formula; system; functional; remark; result
amorphous oxide with a metal composition of In:Ga:Zn = 3:2:1; "O atom (neighbours Ga at 1.81 Å (which has 4 O), Zn at 1.98 Å (5 O), In at 2.09 Å (5 O); 2.96 Å from the defect) at an O vacancy (charge +2; the missing O was bonded to 3 In and 1 Ga; nearest metals Ga at 2.1 Å, In at 2.3 Å, In at 2.4 Å, In at 2.8 Å and Zn at 2.9 Å), convolved with a 1 eV broadening function, energies calibrated on the observed peak of ZnO"; r²SCAN with a full core hole; "such values missed their lab check; a learned potential made the glass; includes a lasting rearrangement of the glass"; "oxygen K-edge XAS onset (0.25 Mb cross-section threshold) 531.86 eV; center of mass of the O K-edge XAS spectrum between 528 and 548 eV 538.71 eV; O K-edge XAS peak position (1st of 3 peaks) 534.7 eV; energy of the 2nd of 3 maxima in the oxygen K-edge X-ray absorption spectrum 538.6 eV; O K-edge XAS peak energy E_peak (3rd of 3) 545.9 eV"
In-Ga-O in the amorphous phase (In:Ga at. ratio 1:2); O atom (neighbours Ga at 1.85 Å (which has 4 O), Ga at 1.89 Å (4 O), In at 2.45 Å (5 O)), non-defective cell, melt-quench realization 8, spectrum broadened by 1 eV, photon energies calibrated using the experimental ZnO peak; r²SCAN with a full core hole; "such values missed their lab check; a learned potential made the glass"; "oxygen K-edge XAS onset (0.25 Mb cross-section threshold) 532.21 eV; center of mass of the O K-edge XAS spectrum between 528 and 548 eV 538.40 eV; O K-edge XAS peak position (1st of 3 peaks) 533.8 eV; energy of the 2nd of 3 maxima in the oxygen K-edge X-ray absorption spectrum 535.5 eV; O K-edge XAS peak energy E_peak (3rd of 3) 542.8 eV"
Ga-Zn-O in the amorphous phase (Ga:Zn at. ratio 2:1); O atom (neighbours Ga at 1.83 Å (which has 4 O), Ga at 1.89 Å (4 O), Ga at 1.91 Å (5 O)), non-defective cell, melt-quench realization 7, spectrum broadened by 1 eV, photon energies calibrated using the experimental ZnO peak; LAK with a full core hole on r²SCAN geometries; "such values missed their lab check; a learned potential made the glass"; "oxygen K-edge XAS onset (0.25 Mb cross-section threshold) 533.15 eV; center of mass of the O K-edge XAS spectrum between 528 and 548 eV 538.79 eV; O K-edge XAS peak position (1st of 2 peaks) 535.1 eV; energy of the 2nd of 2 maxima in the oxygen K-edge X-ray absorption spectrum 540.3 eV"
low-density amorphous structure of InGaZnO₄ at 5.53 grams per cubic centimetre; O atom (neighbours Zn at 1.88 Å (which has 3 O), Ga at 1.90 Å (4 O), Zn at 1.99 Å (4 O), In at 2.21 Å (6 O)), non-defective cell, melt-quench realization 5, spectrum broadened by 1 eV, photon energies calibrated using the experimental ZnO peak; LAK with a full core hole on r²SCAN geometries; "such values missed their lab check; a learned potential made the glass"; "oxygen K-edge XAS onset (0.25 Mb cross-section threshold) 532.46 eV; center of mass of the O K-edge XAS spectrum between 528 and 548 eV 538.70 eV; O K-edge XAS peak position (1st of 4 peaks) 535.2 eV; energy of the 2nd of 4 maxima in the oxygen K-edge X-ray absorption spectrum 538.2 eV; O K-edge XAS peak energy E_peak (3rd of 4) 540.8 eV; 4th peak energy in O K-XANES (of 4 peaks) 545.9 eV"
glassy Ga₂O₃; "O atom (neighbours Ga at 1.84 Å (which has 4 O), Ga at 1.85 Å (4 O), Ga at 2.11 Å (6 O); 3.77 Å from the defect) at an O vacancy (charge +2; the missing O was bonded to 3 Ga; nearest metals Ga at 1.6 Å, Ga at 2.5 Å, Ga at 2.7 Å, Ga at 3.2 Å and Ga at 3.3 Å), convolved with a 1 eV broadening function, energies calibrated on the observed peak of ZnO"; LAK with a full core hole on r²SCAN geometries; "such values missed their lab check; a learned potential made the glass"; "oxygen K-edge XAS onset (0.25 Mb cross-section threshold) 532.14 eV; center of mass of the O K-edge XAS spectrum between 528 and 548 eV 538.60 eV; O K-edge XAS peak position (1st of 4 peaks) 534.4 eV; energy of the 2nd of 4 maxima in the oxygen K-edge X-ray absorption spectrum 536.6 eV; O K-edge XAS peak energy E_peak (3rd of 4) 539.2 eV; 4th peak energy in O K-XANES (of 4 peaks) 543.2 eV"
amorphous oxide with a metal composition of In:Ga:Zn = 1:4:1; O atom (neighbours Ga at 1.92 Å (which has 6 O), Ga at 2.04 Å (5 O), In at 2.12 Å (6 O), In at 2.28 Å (6 O)), non-defective cell, melt-quench realization 8, spectrum broadened by 1 eV, photon energies calibrated using the experimental ZnO peak; r²SCAN with a full core hole; "such values missed their lab check; a learned potential made the glass"; "oxygen K-edge XAS onset (0.25 Mb cross-section threshold) 532.60 eV; center of mass of the O K-edge XAS spectrum between 528 and 548 eV 538.79 eV; O K-edge XAS peak position (1st of 3 peaks) 534.3 eV; energy of the 2nd of 3 maxima in the oxygen K-edge X-ray absorption spectrum 538.5 eV; O K-edge XAS peak energy E_peak (3rd of 3) 540.4 eV"
In-Zn-O in the amorphous phase (In:Zn at. ratio 1:5); "O atom (neighbours Zn at 1.86 Å (which has 3 O), Zn at 1.95 Å (4 O), Zn at 2.14 Å (4 O), In at 2.17 Å (5 O); 2.46 Å from the defect) at an O vacancy (charge +2; the missing O was bonded to 1 In and 3 Zn; nearest metals Zn at 2.0 Å, Zn at 2.2 Å, Zn at 2.5 Å, In at 2.6 Å and In at 3.3 Å), convolved with a 1 eV broadening function, energies calibrated on the observed peak of ZnO"; LAK with a full core hole on r²SCAN geometries; "such values missed their lab check; a learned potential made the glass"; "oxygen K-edge XAS onset (0.25 Mb cross-section threshold) 531.61 eV; center of mass of the O K-edge XAS spectrum between 528 and 548 eV 538.50 eV; O K-edge XAS peak position (1st of 3 peaks) 533.1 eV; energy of the 2nd of 3 maxima in the oxygen K-edge X-ray absorption spectrum 535.2 eV; O K-edge XAS peak energy E_peak (3rd of 3) 538.1 eV"
amorphous In-Ga-Zn oxide (In:Ga:Zn = 1:2:1); O atom (neighbours Ga at 1.86 Å (which has 4 O), Ga at 1.86 Å (5 O), In at 2.25 Å (6 O)), defect-free, quenched sample 7, 1 eV broadening, energy scale calibrated to ZnO's measured peak; LAK with a full core hole on r²SCAN geometries; "such values missed their lab check; a learned potential made the glass"; "oxygen K-edge XAS onset (0.25 Mb cross-section threshold) 532.31 eV; center of mass of the O K-edge XAS spectrum between 528 and 548 eV 538.62 eV; O K-edge XAS peak position (1st of 2 peaks) 533.7 eV; energy of the 2nd of 2 maxima in the oxygen K-edge X-ray absorption spectrum 537.4 eV"
amorphous oxide with a metal composition of In:Ga:Zn = 3:1:1; O atom (neighbours Zn at 1.98 Å (which has 5 O), Zn at 2.08 Å (6 O), In at 2.14 Å (5 O), In at 2.18 Å (5 O)), non-defective cell, melt-quench realization 8, spectrum broadened by 1 eV, photon energies calibrated using the experimental ZnO peak; r²SCAN with a full core hole; "such values missed their lab check; a learned potential made the glass"; "oxygen K-edge XAS onset (0.25 Mb cross-section threshold) 531.49 eV; center of mass of the O K-edge XAS spectrum between 528 and 548 eV 538.48 eV; O K-edge XAS peak position (1st of 4 peaks) 534.1 eV; energy of the 2nd of 4 maxima in the oxygen K-edge X-ray absorption spectrum 536.9 eV; O K-edge XAS peak energy E_peak (3rd of 4) 541.9 eV; 4th peak energy in O K-XANES (of 4 peaks) 546.2 eV"
amorphous oxide with a metal composition of In:Ga:Zn = 1:1:2; "O atom (of a hydroxyl; neighbours Ga at 1.87 Å (which has 4 O), In at 2.16 Å (5 O); H at 1.006 Å; 1.01 Å from the defect) at interstitial H (charge +1; as a hydroxyl; nearest metals Ga at 2.5 Å, Zn at 2.6 Å, Ga at 2.7 Å, In at 2.7 Å and In at 2.8 Å), convolved with a 1 eV broadening function, energies calibrated on the observed peak of ZnO"; r²SCAN with a full core hole; "such values missed their lab check; a learned potential made the glass; includes a lasting rearrangement of the glass"; "oxygen K-edge XAS onset (0.25 Mb cross-section threshold) 533.24 eV; center of mass of the O K-edge XAS spectrum between 528 and 548 eV 539.84 eV; O K-edge XAS peak position (1st of 2 peaks) 536.7 eV; energy of the 2nd of 2 maxima in the oxygen K-edge X-ray absorption spectrum 540.1 eV"
In-Zn-O in the amorphous phase (In:Zn at. ratio 5:1); O atom (neighbours Zn at 2.08 Å (which has 4 O), In at 2.09 Å (5 O), In at 2.17 Å (5 O), In at 2.37 Å (6 O)), non-defective cell, melt-quench realization 1, spectrum broadened by 1 eV, photon energies calibrated using the experimental ZnO peak; LAK with a full core hole on r²SCAN geometries; "such values missed their lab check; a learned potential made the glass"; "oxygen K-edge XAS onset (0.25 Mb cross-section threshold) 531.50 eV; center of mass of the O K-edge XAS spectrum between 528 and 548 eV 537.98 eV; O K-edge XAS peak position (1st of 3 peaks) 533.1 eV; energy of the 2nd of 3 maxima in the oxygen K-edge X-ray absorption spectrum 537.3 eV; O K-edge XAS peak energy E_peak (3rd of 3) 545.8 eV"
amorphous oxide with a metal composition of In:Ga:Zn = 4:2:3; "O atom (neighbours Zn at 2.01 Å (which has 5 O), In at 2.11 Å (5 O), In at 2.12 Å (5 O), Ga at 2.15 Å (5 O); 2.77 Å from the defect) at an O vacancy (charge +2; the missing O was bonded to 2 In and 1 Ga; nearest metals In at 2.3 Å, In at 2.3 Å, Ga at 2.4 Å, Zn at 2.6 Å and Zn at 3.4 Å), convolved with a 1 eV broadening function, energies calibrated on the observed peak of ZnO"; r²SCAN with a full core hole; "such values missed their lab check; a learned potential made the glass"; "oxygen K-edge XAS onset (0.25 Mb cross-section threshold) 531.68 eV; center of mass of the O K-edge XAS spectrum between 528 and 548 eV 538.62 eV; O K-edge XAS peak position (1st of 4 peaks) 533.3 eV; energy of the 2nd of 4 maxima in the oxygen K-edge X-ray absorption spectrum 536.3 eV; O K-edge XAS peak energy E_peak (3rd of 4) 539.0 eV; 4th peak energy in O K-XANES (of 4 peaks) 543.7 eV"
In-Zn-O in the amorphous phase (In:Zn at. ratio 2:1); O atom (of those within 4 Å) whose 1s level changes most at an O vacancy (charge +2); r²SCAN with a full core hole; "such values missed their lab check; a learned potential made the glass; some sites aren't minima in HSE06; some sites include a lasting rearrangement of the glass"; "mean O K-edge absorption onset over 35 sites (cross-section threshold 0.25 Mb, 1 eV broadening, calibrated to the measured ZnO peak) 531.26 eV; O K-edge onset (σ = 0.25 Mb, 1 eV broadening, calibrated to expt. ZnO peak, min. of 35 sites) 530.71 eV; highest O K-edge XAS onset energy among 35 sites (at a cross section of 0.25 Mb, broadened by 1 eV, aligned to the experimental ZnO peak) 531.94 eV; 1σ width of the distribution of O K-edge absorption onset energies over 35 sites 0.27 eV; photon energy at which the O K-edge cross-section first reaches 0.25 Mb, averaged over the 4 sites bonded to 2 In and 1 Zn (1 eV broadening, calibrated to the measured ZnO peak) 531.16 eV; photon energy at which the O K-edge cross-section first reaches 0.25 Mb, averaged over the 3 sites bonded to 2 In and 2 Zn (1 eV broadening, calibrated to the measured ZnO peak) 531.32 eV"
In-Ga-O in the amorphous phase (In:Ga at. ratio 1:5); O atom (neighbours Ga at 1.91 Å (which has 5 O), Ga at 2.02 Å (5 O), In at 2.05 Å (6 O), In at 2.23 Å (6 O)), non-defective cell, melt-quench realization 3, spectrum broadened by 1 eV, photon energies calibrated using the experimental ZnO peak; LAK with a full core hole on r²SCAN geometries; "such values missed their lab check; a learned potential made the glass"; "oxygen K-edge XAS onset (0.25 Mb cross-section threshold) 532.51 eV; center of mass of the O K-edge XAS spectrum between 528 and 548 eV 538.86 eV; O K-edge XAS peak position (1st of 3 peaks) 534.4 eV; energy of the 2nd of 3 maxima in the oxygen K-edge X-ray absorption spectrum 537.7 eV; O K-edge XAS peak energy E_peak (3rd of 3) 539.9 eV"
amorphous In-Zn oxide (In:Zn = 1:2); "O atom (neighbours Zn at 1.93 Å (which has 4 O), In at 2.05 Å (5 O), In at 2.13 Å (6 O); 3.23 Å from the defect) at an O vacancy (charge +2; the missing O was bonded to 3 Zn; nearest metals Zn at 2.1 Å, Zn at 2.2 Å, Zn at 2.8 Å, Zn at 2.8 Å and Zn at 3.2 Å), 1 eV broadening, energy scale calibrated to ZnO's measured peak"; r²SCAN with half a core hole; "such values missed their lab check; a learned potential made the glass"; "oxygen K-edge XAS onset (0.25 Mb cross-section threshold) 531.04 eV; center of mass of the O K-edge XAS spectrum between 528 and 548 eV 538.69 eV; O K-edge XAS peak position (1st of 4 peaks) 532.8 eV; energy of the 2nd of 4 maxima in the oxygen K-edge X-ray absorption spectrum 535.8 eV; O K-edge XAS peak energy E_peak (3rd of 4) 538.7 eV; 4th peak energy in O K-XANES (of 4 peaks) 542.9 eV"
amorphous In-Ga oxide (In:Ga = 2:1); O atom (neighbours Ga at 1.89 Å (which has 4 O), Ga at 1.95 Å (5 O), In at 2.11 Å (6 O)), defect-free, quenched sample 8, 1 eV broadening, energy scale calibrated to ZnO's measured peak; r²SCAN with half a core hole; "such values missed their lab check; a learned potential made the glass"; "oxygen K-edge XAS onset (0.25 Mb cross-section threshold) 532.91 eV; center of mass of the O K-edge XAS spectrum between 528 and 548 eV 538.86 eV; O K-edge XAS peak position (1st of 2 peaks) 538.4 eV; energy of the 2nd of 2 maxima in the oxygen K-edge X-ray absorption spectrum 546.0 eV"
Ga-Zn-O in the amorphous phase (Ga:Zn at. ratio 1:2); O atom (neighbours Ga at 1.87 Å (which has 4 O), Ga at 1.88 Å (4 O), Ga at 1.91 Å (4 O)), non-defective cell, melt-quench realization 3, spectrum broadened by 1 eV, photon energies calibrated using the experimental ZnO peak; r²SCAN with a full core hole; "such values missed their lab check; a learned potential made the glass"; "oxygen K-edge XAS onset (0.25 Mb cross-section threshold) 533.28 eV; center of mass of the O K-edge XAS spectrum between 528 and 548 eV 538.52 eV; O K-edge XAS peak position (1st of 2 peaks) 536.1 eV; energy of the 2nd of 2 maxima in the oxygen K-edge X-ray absorption spectrum 546.2 eV"
amorphous oxide with a metal composition of In:Ga:Zn = 5:1:3; "O atom (of a hydroxyl; neighbours Zn at 2.10 Å (which has 5 O), In at 2.16 Å (6 O), In at 2.23 Å (5 O); H at 0.977 Å; 0.98 Å from the defect) at interstitial H (charge +1; as a hydroxyl; nearest metals Zn at 2.4 Å, Zn at 2.5 Å, Zn at 2.5 Å, In at 2.6 Å and In at 2.7 Å), convolved with a 1 eV broadening function, energies calibrated on the observed peak of ZnO"; LAK with a full core hole on r²SCAN geometries; "such values missed their lab check; a learned potential made the glass; the structure isn't a minimum in HSE06; includes a lasting rearrangement of the glass"; "oxygen K-edge XAS onset (0.25 Mb cross-section threshold) 533.57 eV; center of mass of the O K-edge XAS spectrum between 528 and 548 eV 539.49 eV; O K-edge XAS peak position (1st of 3 peaks) 535.6 eV; energy of the 2nd of 3 maxima in the oxygen K-edge X-ray absorption spectrum 538.7 eV; O K-edge XAS peak energy E_peak (3rd of 3) 542.8 eV"
Ga-Zn-O in the amorphous phase (Ga:Zn at. ratio 5:1); mean spectrum of 8 random O atoms, non-defective cell, melt-quench realization 7, spectrum broadened by 1 eV, photon energies calibrated using the experimental ZnO peak; LAK with a full core hole on r²SCAN geometries; "such values missed their lab check; a learned potential made the glass"; "oxygen K-edge XAS onset (0.25 Mb cross-section threshold) 532.59 eV; center of mass of the O K-edge XAS spectrum between 528 and 548 eV 538.98 eV; O K-edge XAS peak position (1st of 2 peaks) 535.0 eV; energy of the 2nd of 2 maxima in the oxygen K-edge X-ray absorption spectrum 538.0 eV"
amorphous oxide with a metal composition of In:Ga:Zn = 4:1:1; O atom (neighbours In at 2.13 Å (which has 6 O), In at 2.27 Å (6 O), In at 2.28 Å (6 O), In at 2.35 Å (6 O)), non-defective cell, melt-quench realization 5, spectrum broadened by 1 eV, photon energies calibrated using the experimental ZnO peak; r²SCAN with half a core hole; "such values missed their lab check; a learned potential made the glass"; "oxygen K-edge XAS onset (0.25 Mb cross-section threshold) 531.16 eV; center of mass of the O K-edge XAS spectrum between 528 and 548 eV 537.91 eV; O K-edge XAS peak position (1st of 2 peaks) 532.9 eV; energy of the 2nd of 2 maxima in the oxygen K-edge X-ray absorption spectrum 539.0 eV"
In-Zn-O in the amorphous phase (In:Zn at. ratio 1:1); O atom (neighbours Zn at 1.98 Å (which has 4 O), Zn at 2.00 Å (4 O), In at 2.10 Å (4 O), In at 2.39 Å (6 O)), non-defective cell, melt-quench realization 6, spectrum broadened by 1 eV, photon energies calibrated using the experimental ZnO peak; r²SCAN with half a core hole; "such values missed their lab check; a learned potential made the glass"; "oxygen K-edge XAS onset (0.25 Mb cross-section threshold) 531.54 eV; center of mass of the O K-edge XAS spectrum between 528 and 548 eV 538.53 eV; O K-edge XAS peak position (1st of 2 peaks) 535.6 eV; energy of the 2nd of 2 maxima in the oxygen K-edge X-ray absorption spectrum 547.0 eV"
In-Zn-O in the amorphous phase (In:Zn at. ratio 1:3); "O atom (neighbours Zn at 1.94 Å (which has 4 O), Zn at 1.99 Å (4 O), Zn at 2.06 Å (4 O), Zn at 2.07 Å (4 O); 3.94 Å from the defect) at an O vacancy (charge 0; the missing O was bonded to 4 Zn; nearest metals Zn at 1.2 Å, Zn at 1.5 Å, Zn at 2.6 Å, Zn at 3.0 Å and Zn at 3.0 Å), convolved with a 1 eV broadening function, energies calibrated on the observed peak of ZnO"; r²SCAN with a full core hole; "such values missed their lab check; a learned potential made the glass; it may ionize in a larger cell; includes a lasting rearrangement of the glass"; "oxygen K-edge XAS onset (0.25 Mb cross-section threshold) 531.80 eV; center of mass of the O K-edge XAS spectrum between 528 and 548 eV 538.54 eV; O K-edge XAS peak position (1st of 3 peaks) 536.7 eV; energy of the 2nd of 3 maxima in the oxygen K-edge X-ray absorption spectrum 539.0 eV; O K-edge XAS peak energy E_peak (3rd of 3) 546.2 eV"
In-Ga-O in the amorphous phase (In:Ga at. ratio 1:1); O atom (neighbours Ga at 1.84 Å (which has 4 O), Ga at 1.85 Å (4 O), In at 2.20 Å (6 O)), non-defective cell, melt-quench realization 6, spectrum broadened by 1 eV, photon energies calibrated using the experimental ZnO peak; LAK with a full core hole on r²SCAN geometries; "such values missed their lab check; a learned potential made the glass"; "oxygen K-edge XAS onset (0.25 Mb cross-section threshold) 532.44 eV; center of mass of the O K-edge XAS spectrum between 528 and 548 eV 538.70 eV; O K-edge XAS peak position (1st of 3 peaks) 534.4 eV; energy of the 2nd of 3 maxima in the oxygen K-edge X-ray absorption spectrum 538.5 eV; O K-edge XAS peak energy E_peak (3rd of 3) 543.3 eV"
amorphous oxide with a metal composition of In:Ga:Zn = 1:3:6; "O atom (of a hydroxyl; neighbours Zn at 1.96 Å (which has 4 O), In at 2.03 Å (4 O); H at 0.993 Å; 0.99 Å from the defect) at interstitial H (charge +1; as a hydroxyl; nearest metals Zn at 2.5 Å, Ga at 2.7 Å, In at 2.8 Å, Zn at 3.0 Å and Zn at 3.1 Å), convolved with a 1 eV broadening function, energies calibrated on the observed peak of ZnO"; r²SCAN with half a core hole; "such values missed their lab check; a learned potential made the glass"; "oxygen K-edge XAS onset (0.25 Mb cross-section threshold) 532.60 eV; center of mass of the O K-edge XAS spectrum between 528 and 548 eV 540.43 eV; O K-edge XAS peak position (1st of 4 peaks) 536.3 eV; energy of the 2nd of 4 maxima in the oxygen K-edge X-ray absorption spectrum 538.6 eV; O K-edge XAS peak energy E_peak (3rd of 4) 541.0 eV; 4th peak energy in O K-XANES (of 4 peaks) 544.3 eV"